{"compound": "Ba2Sr7", "space_group": "P-3m1", "system": "(10-11) surface, 10.5 Å film", "method": "WC", "work function φ [eV]": 0.9}
{"compound": "SrPdAgAs2", "space_group": "P4/nmm", "system": "(100) surface, 4.4 Å film", "method": "MS-B86bl", "work function φ [eV]": 3.6}
{"compound": "Sc5SbTe4", "space_group": "I4/m", "system": "(0 0 1) face, slab thickness = 8.7 Å", "method": "HSE06", "work function φ [eV]": 3.2}
{"compound": "MgHfPtPd", "space_group": "F-43m", "system": "(1 1 0) face, slab thickness = 6.8 Å", "method": "PBEsol", "work function φ [eV]": 4.2}
{"compound": "ScFe6Ge4", "space_group": "R-3m", "system": "(0001) surface, 6.5 Å film", "method": "PBEsol", "remark": "not the ground state", "work function φ [eV]": 4.9}
{"compound": "Zr6CuTe2", "space_group": "P-62m", "system": "(10-10) face, slab thickness = 13.1 Å", "method": "optB88-vdW", "work function φ [eV]": 3.8}
{"compound": "Ag6ZnSn2", "space_group": "Immm", "system": "(1 1 0) face, slab thickness = 8.5 Å", "method": "HSE06", "work function φ [eV]": 4.2}
{"compound": "VPd", "space_group": "Pnma", "system": "(1 0 0) face, slab thickness = 4.6 Å", "method": "r2SCAN", "work function φ [eV]": 4.5}
{"compound": "PtCu3", "space_group": "R-3m", "system": "(11-20) face, slab thickness = 4.0 Å", "method": "PBEsol", "work function φ [eV]": 4.9}
{"compound": "TiCoNi2Al2", "system": "(010) film, about 12 Å thick (on the ordered crystal's own axes), with Si for the outermost Al", "method": "r2SCAN", "work function φ [eV]": 4.9}
{"compound": "Sc4InBiN2", "space_group": "P-6m2", "system": "(11-20) face, slab thickness = 6.6 Å", "method": "PBEsol", "work function φ [eV]": 3.4}
{"compound": "CaPdIn2", "space_group": "Cmcm", "system": "(0 0 1) face, slab thickness = 3.9 Å", "method": "HSE03", "work function φ [eV]": 3.5}
{"compound": "Ir5CoAl4", "space_group": "P4/mmm", "system": "(1 1 0) face, slab thickness = 6.3 Å", "method": "HSE06", "work function φ [eV]": 4.9}
{"compound": "TiMoGe4", "system": "film with its surfaces parallel to the (110) planes, thickness ≈ 8 Å, indices referred to the ordered cell, Si substituted for the outermost Ge", "method": "r2SCAN", "work function φ [eV]": 4.4}
{"compound": "La2NBi", "space_group": "P4/nmm", "system": "(1 0 0) face, slab thickness = 7.2 Å", "method": "r2SCAN", "work function φ [eV]": 2.9}
{"compound": "RbK2SnSb3", "space_group": "Cm", "system": "(0 1 0) face, slab thickness = 6.5 Å", "method": "LDA", "work function φ [eV]": 2.9}
{"compound": "PtAu2", "space_group": "P-3m1", "system": "(0001) face, slab thickness = 14.1 Å", "method": "TM", "work function φ [eV]": 5.3}
{"compound": "LaPt2Zn2", "space_group": "I4/mmm", "system": "(1 0 0) face, slab thickness = 6.0 Å", "method": "HSE06", "remark": "doubtful", "work function φ [eV]": 3.7}
{"compound": "FeNi6", "space_group": "R-3", "system": "(10-11) face, slab thickness = 8.2 Å", "method": "PBEsol", "work function φ [eV]": 4.7}
{"compound": "Ti5WZn2", "space_group": "I4/mmm", "system": "(1 0 0) face, slab thickness = 11.3 Å", "method": "BLYP", "work function φ [eV]": 3.3}
{"compound": "FePt2", "space_group": "P63/mmc", "system": "(10-10) face, slab thickness = 14.9 Å", "method": "HSEsol", "work function φ [eV]": 4.6}
{"compound": "TaMo3C2N2", "space_group": "P-6m2", "system": "(11-20) face, slab thickness = 4.3 Å", "method": "optB88-vdW", "work function φ [eV]": 4.4}
{"compound": "SrSn2Ge2", "space_group": "P-3m1", "system": "(10-11) face, slab thickness = 10.6 Å", "method": "PBEsol", "work function φ [eV]": 3.9}
{"compound": "RhCoZnAl", "space_group": "F-43m", "system": "(1 1 0) face, slab thickness = 6.2 Å", "method": "HSE12s", "remark": "doubtful", "work function φ [eV]": 4.7}
{"compound": "BaCaZnIn", "space_group": "F-43m", "system": "(1 1 0) face, slab thickness = 13.9 Å", "method": "PBEsol+D3", "work function φ [eV]": 3.0}
{"compound": "TaIr2", "system": "(010) film, about 12 Å thick, with Au for the outermost Ir", "method": "MS-B86bl", "work function φ [eV]": 4.6}
{"compound": "IrCo3Ni2", "space_group": "P3m1", "system": "(11-20) surface, 7.7 Å film", "method": "PBEsol", "work function φ [eV]": 4.7}
{"compound": "CaNi2Ga2", "space_group": "I4/mmm", "system": "(1 0 0) face, slab thickness = 6.1 Å", "method": "PBEsol", "work function φ [eV]": 4.0}
{"compound": "CoCuAl3", "space_group": "R3m", "system": "(11-20) surface, 5.5 Å film", "method": "r2SCAN", "remark": "doubtful", "work function φ [eV]": 4.3}
{"compound": "ReSeTe", "space_group": "F-43m", "system": "(1 1 0) face, slab thickness = 9.0 Å", "method": "r2SCAN", "work function φ [eV]": 5.0}
{"compound": "Zr3In2Al", "space_group": "P4/mmm", "system": "(1 1 0) face, slab thickness = 8.7 Å", "method": "HSE06", "work function φ [eV]": 3.9}
{"compound": "BaCaPb", "space_group": "Pnma", "system": "(1 0 0) face, slab thickness = 8.8 Å", "method": "r2SCAN", "remark": "doubtful: the cells may differ in a second way, such as a distortion that only some of them made, so their differences needn't come from the stated change", "work function φ [eV]": 3.6}